Q: What does r2SCAN give for Cd3CuPd5 (I4mm, tetragonal)?
A: The total magnetic moment per atom is 0.0 μB per atom.

Q: What does Meep, on r2SCAN with the gap of HSE06 give for TaKSb2O6 (Pc, monoclinic)?
A: The wire-grid ER (193 nm) is 34.9 dB and the wire grid polariser transmission at 193 nm is 27 %.